Calculated properties

Within r²SCAN, substitutional Cr on the Nb site in TaNbC2 (#187) (1 out of 8) (remark: doubtful) is found to have a net magnetic moment of the simulation cell (spin only) of 2.479 Bohr magnetons.
Within r2SCAN+D3(BJ)-ATM, substitutional Bi on the Mo site (site 2 of 3) in WMo3S7Te (#6) (1 out of 12) (remark: doubtful: the moment doesn't fit the electron count, so bands are partly filled on this k-mesh) is found to have a net magnetic moment of the simulation cell (spin only) of 0.784 Bohr magnetons and a maximum local spin moment of 0.113 Bohr magnetons.
A neutral vacancy on the Te sublattice (8-fold site) in PuTe2 (#129) (cell size N_atoms = 24) was studied in HSE (remark: doubtful), where its net magnetic moment of the simulation cell (spin only) equals 39.74 Bohr magnetons.
Within PBEsol+SOC, neutral Cu on the In site in GdCu4In (#216) (cell size N_atoms = 24) (remark: doubtful) is found to have a net magnetic moment of the simulation cell (spin only) of 28.26 Bohr magnetons, a maximum local spin moment of 6.759 Bohr magnetons and a magnitude of the largest atomic orbital magnetic moment of 0.047 Bohr magnetons.
Within GGA-PBEsol, a neutral vacancy on the C sublattice in MnCO3 (#13) (cell size N_atoms = 40) (remark: not the ground state) is found to have a net magnetic moment of the simulation cell (spin only) of 36 Bohr magnetons and a maximum local spin moment of 4.336 Bohr magnetons.
Within r2SCAN+rVV10, substitutional In on the Fe site (15-fold site) in Fe5Si3 (#193) (1 out of 20) (remark: doubtful) is found to have a net magnetic moment of the simulation cell (spin only) of 33.36 Bohr magnetons.
Within r²SCAN, substitutional Ta on the Lu site in scheelite LuVO4 (1 out of 4) is found to have a net magnetic moment of the simulation cell (spin only) of 2 Bohr magnetons and a maximum local spin moment of 0.916 Bohr magnetons.
Neutral Al on the As site in Al3AsSb2 (#186) (cell size N_atoms = 48) was studied in DD-RSH-CAM (remark: doubtful), where its net magnetic moment of the simulation cell (spin only) equals 2 Bohr magnetons.
Substitutional Br on the S site in orthorhombic SiS2 (#72) (1 out of 32) was studied in r2SCAN+D3(BJ), where its net magnetic moment of the simulation cell (spin only) equals 1 Bohr magnetons and its maximum local spin moment equals 0.156 Bohr magnetons.
Substitutional Zn on the Al site in β-AgAlO2 (1 out of 8) was studied in MGGAC, where its net magnetic moment of the simulation cell (spin only) equals 1.002 Bohr magnetons and its maximum local spin moment equals 0.125 Bohr magnetons.
Within r²SCAN, substitutional Sb on the Mg site in MgZn5SeTe5 (#156) (1 out of 4) is found to have a net magnetic moment of the simulation cell (spin only) of 1 Bohr magnetons and a maximum local spin moment of 0.391 Bohr magnetons.
Within GGA-PBEsol, substitutional N on the O site in Na3POS3 (#36) (1 out of 4) is found to have a net magnetic moment of the simulation cell (spin only) of 1 Bohr magnetons and a maximum local spin moment of 0.392 Bohr magnetons.
Substitutional vanadium on the Mo site (next to 3 S and 3 Se) in W2Mo2S5Se3 (#8) (1 out of 4) was studied in B3LYP (remark: doubtful), where its net magnetic moment of the simulation cell (spin only) equals 0.500 Bohr magnetons and its maximum local spin moment equals 0.589 Bohr magnetons.
Substitutional S on the Cl site (site 2 of 3) in RbCl3 (#2) (1 out of 18) was studied in WC, where its net magnetic moment of the simulation cell (spin only) equals 1 Bohr magnetons and its maximum local spin moment equals 0.641 Bohr magnetons.
Pb substituting for Al in BaAl2O4 (P6322) (25% Pb) was studied in optPBE-vdW, where its net magnetic moment of the simulation cell (spin only) equals 0.975 Bohr magnetons and its maximum local spin moment equals 0.204 Bohr magnetons.
Substitutional Bi on the Se site in Zn3S2Se (#115) (1 out of 8) was studied in r2SCAN+D3(BJ) (remark: doubtful), where its net magnetic moment of the simulation cell (spin only) equals 0.333 Bohr magnetons and its maximum local spin moment equals 0.083 Bohr magnetons.
Within r²SCAN, substitutional P on the S site (site 3 of 3) in MgLa3AlS7 (#173) (1 out of 14) is found to have a net magnetic moment of the simulation cell (spin only) of 1 Bohr magnetons and a maximum local spin moment of 0.419 Bohr magnetons.
Within PBEsol+SOC, substitutional Bi on the Ni site in NiB2SiO6 (#148) (1 out of 7) is found to have a net magnetic moment of the simulation cell (spin only) of 10.99 Bohr magnetons, a maximum local spin moment of 1.526 Bohr magnetons and a magnitude of the largest atomic orbital magnetic moment of 0.149 Bohr magnetons.
Within GGA-PBEsol, a neutral vacancy on the Na sublattice (site 2 of 2) in Na3InCl6 (#148) (cell size N_atoms = 30) is found to have a net magnetic moment of the simulation cell (spin only) of 1 Bohr magnetons and a maximum local spin moment of 0.128 Bohr magnetons.
Si substituting for As in NaAg2AsO4 (I-42m) (1 in 4) was studied in mTASK, where its net magnetic moment of the simulation cell (spin only) equals 1 Bohr magnetons and its maximum local spin moment equals 0.110 Bohr magnetons.
S substituting for N in C3N (Cmmm) (25% S) was studied in r2SCAN+D3(BJ), where its net magnetic moment of the simulation cell (spin only) equals 0.979 Bohr magnetons and its maximum local spin moment equals 0.388 Bohr magnetons.
Within PBEsol+SOC, a neutral Al vacancy (site 3 of 4) in InGa2Al4N7 (R3m) (42-atom cell) (remark: doubtful: the moment doesn't fit the electron count, so bands are partly filled on this k-mesh) is found to have a net magnetic moment of the simulation cell (spin only) of 2.75 Bohr magnetons, a maximum local spin moment of 0.434 Bohr magnetons and a magnitude of the largest atomic orbital magnetic moment of 0.001 Bohr magnetons.
Substitutional Na on the Al site in calcium titanate-type MgAl2O4 (12.5% Na substitution) was studied in GGA-PBEsol, where its net magnetic moment of the simulation cell (spin only) equals 2 Bohr magnetons and its maximum local spin moment equals 0.352 Bohr magnetons.
Neutral Ir on the Ta site in TaIrO4 (#12) (cell size N_atoms = 48) was studied in LDA (remark: doubtful: the moment doesn't fit the electron count, so bands are partly filled on this k-mesh), where its net magnetic moment of the simulation cell (spin only) equals 0.654 Bohr magnetons and its maximum local spin moment equals 0.210 Bohr magnetons.